According to PET-OMAD-S (machine-learned potential), wolfram in Im-3m, no. 229 has a polycrystalline shear modulus in the Voigt-Reuss-Hill approximation of 118.9 GPa, a Hill Young's modulus E_H of 314.4 GPa, a stiffness matrix element C11 of 439.1 GPa, a stiffness matrix element C12 of 222.5 GPa, a stiffness matrix element C44 of 126.6 GPa and a ν_VRH of 0.322. Experiment gives it a shear modulus of 161 GPa (polycrystal, 293 K), a Young's modulus of 407 GPa (wire), a C11 of 523 GPa (cubic, single crystal, 298 K, adiabatic), a C12 of 204.5 GPa (single crystal, 300 K, adiabatic), a C44 of 160.8 GPa (bcc, 298 K) and a Poisson's ratio of 0.28 (wire). At the PBEsol level, B3 aluminium arsenide shows a polycrystalline shear modulus in the Voigt-Reuss-Hill approximation of 39.71 GPa, a Hill Young's modulus E_H of 100.6 GPa, a stiffness matrix element C11 of 107.8 GPa, a stiffness matrix element C12 of 54.17 GPa and a stiffness matrix element C44 of 51.69 GPa. Measurements on it find a shear modulus of 42.4 GPa, a Young's modulus of 116 GPa, a C11 of 119.3 GPa (zinc blende, 300 K), a C12 of 57.5 GPa (zincblende) and a C44 of 59.4 GPa (cubic, 298 K). At the PET-OMat-S+D3(BJ) (machine-learned potential) level, YScIn2N4 in P4mm, no. 99 shows a polycrystalline shear modulus in the Voigt-Reuss-Hill approximation of 106.9 GPa, a Hill Young's modulus E_H of 264.5 GPa, a stiffness matrix element C11 of 308.1 GPa, a stiffness matrix element C12 of 64.47 GPa, a stiffness matrix element C13 of 117.5 GPa and a stiffness matrix element C33 of 294.6 GPa. According to PET-MAD-S 1.6 (machine-learned potential), ordered Hf0.5Zr0.5N in P-6m2, no. 187 has a polycrystalline shear modulus in the Voigt-Reuss-Hill approximation of 172.8 GPa, a Hill Young's modulus E_H of 412.4 GPa, a stiffness matrix element C11 of 463.9 GPa, a stiffness matrix element C12 of 87.06 GPa, a stiffness matrix element C13 of 101.0 GPa and a stiffness matrix element C33 of 517.4 GPa.